Computed values

[r2SCAN meta-GGA] CaMg6Cu6 (C2/m), V(Cu)^{0} (site 1 of 2), 26-atom host supercell, chemical potentials taken from the elemental phases: formation energy = 1.05 eV
[DFT (PBEsol)] MgSc2Ru4Al (P4/mmm), V(Mg)^{0}, 32-atom host supercell, chemical potentials taken from the elemental phases: formation energy = 3.32 eV
[PBEsol+D3(BJ)] In5GaAs3Sb3 (P3m1), V(In)^{0} (site 4 of 5), 36-atom host supercell, chemical potentials taken from the elemental phases (remark: doubtful: it includes the strain energy of another functional's geometry): formation energy = 3.49 eV
[r2SCAN meta-GGA] Zr3CoSi3 (C2/m), neutral Zr vacancy (10-fold site), 42-atom cell, from the pure elements: formation energy = 3.80 eV
[DFT-LDA] Zn3Al2Sn3N8 (Pm), V(Al)^{0} (site 2 of 2), 32-atom host supercell, chemical potentials taken from the elemental phases (remark: doubtful: it includes the strain energy of another functional's geometry): formation energy = 6.50 eV
[DFT (PBEsol)] CdCoC2O6 (R-3), F(i)^{0}, 40-atom host supercell, chemical potentials taken from the elemental phases: formation energy = -0.81 eV
[HSE06 hybrid DFT] Sr2Ir5Ge4 (Fmmm), V(Ir)^{0} (site 1 of 3), 33-atom host supercell, chemical potentials taken from the elemental phases (remark: doubtful: it includes the strain energy of another functional's geometry): formation energy = 2.23 eV
[HSE06 hybrid DFT] CeNi2Si2 (I4/mmm), neutral Ce-on-Ni antisite, 25-atom cell, from the pure elements (remark: doubtful: it includes the strain energy of another functional's geometry): formation energy = 3.00 eV
[HSE06 hybrid DFT] SrRh4Ga6 (P-6m2), V(Ga)^{0} (5-fold site), 33-atom host supercell, chemical potentials taken from the elemental phases (remark: doubtful: it includes the strain energy of another functional's geometry): formation energy = 2.43 eV
[DFT-LDA] In4Ga4Se7Te (P1), V(In)^{0} (site 2 of 4), 32-atom host supercell, chemical potentials taken from the elemental phases (remark: doubtful: it includes the strain energy of another functional's geometry): formation energy = 2.90 eV
[r2SCAN+rVV10] CoAl5 (I4/mcm), V(Al)^{0} (9-fold site), 24-atom supercell, Al-rich conditions: formation energy = 1.24 eV
[rev-vdW-DF2] Mg4AlNbO8 (F-43m), V(Nb)^{0}, 56-atom host supercell, chemical potentials taken from the elemental phases (remark: doubtful: it includes the strain energy of another functional's geometry): formation energy = 17.43 eV
[HSE06 hybrid DFT] CuIrGeS4 (Imma), neutral Cu vacancy, 28-atom cell, from the pure elements (remark: doubtful: it includes the strain energy of another functional's geometry): formation energy = 1.75 eV
[HSE06 hybrid DFT] ScGa3Al2N6 (P-4m2), O(i)^{0}, 48-atom host supercell, chemical potentials taken from the elemental phases: formation energy = -0.09 eV
[PBEsol+D3(BJ)-ATM] NpAu2Si2 (I4/mmm), Au(Si)^{0}, 25-atom host supercell, chemical potentials taken from the elemental phases (remark: doubtful: it includes the strain energy of another functional's geometry): formation energy = 0.66 eV
[r2SCAN meta-GGA] Ba2Pt6AlP (R-3m), Ba(i)^{0}, 30-atom host supercell, chemical potentials taken from the elemental phases: formation energy = 2.78 eV
[rVV10] VMo2NbS8 (Cm), S(Mo)^{0} (site 2 of 2), 24-atom host supercell, chemical potentials taken from the elemental phases: formation energy = 4.45 eV
[DFT (PBEsol)] LaRh2CoGa4 (R-3m), Ga(La)^{0}, 32-atom host supercell, chemical potentials taken from the elemental phases: formation energy = 3.15 eV
[PET-OMAD-S (machine-learned potential)] MgHfPt14 (P4/mmm), V(Pt)^{0} (site 4 of 5), 32-atom host supercell, chemical potentials taken from the elemental phases: formation energy = 1.52 eV
[DFT-LDA] MnPdP (P4/nmm), V(Pd)^{0}, 24-atom host supercell, chemical potentials taken from the elemental phases (remark: doubtful: it includes the strain energy of another functional's geometry): formation energy = 1.66 eV
[r2SCAN meta-GGA] Ti3VGe4Si4 (C2), neutral Ge vacancy (next to 3 Ge, 2 Si, 2 Ti and 3 V), 36-atom cell, from the pure elements: formation energy = 1.53 eV
[SCAN+rVV10] Ba2BiNbO6 (R3), V(Ba)^{0} (site 1 of 2), 30-atom host supercell, chemical potentials taken from the elemental phases (remark: doubtful: it includes the strain energy of another functional's geometry): formation energy = 7.09 eV
[r2SCAN meta-GGA] Ca2SnSe4 (Cmmm), neutral Se vacancy (4-fold site), 28-atom cell, from the pure elements: formation energy = 1.63 eV
[PET-OMAD-S (machine-learned potential)] Ag3Cu2Al5 (Cm), Ag(Al)^{0} (next to 5 Ag, 6 Al and 1 Cu), 30-atom host supercell, chemical potentials taken from the elemental phases: formation energy = -0.29 eV